When an O atom (bonded to 3 In; 2.91 Å from the defect) at interstitial H (charge -1; as H on metal; nearest metals In at 1.8 Å, Ga at 1.9 Å, Ga at 2.5 Å, Ga at 2.8 Å and In at 3.8 Å) in amorphous InGaZnO4 (cooled at 3 K/ps) is calculated with LAK on r2SCAN geometries (remark: such values missed their lab check; a learned potential made the glass; usually not the lowest form at this charge; includes a lasting rearrangement of the glass; the sign means little, as η is near 1), the quadrupole coupling C_Q of ¹⁷O is 3.88 MHz.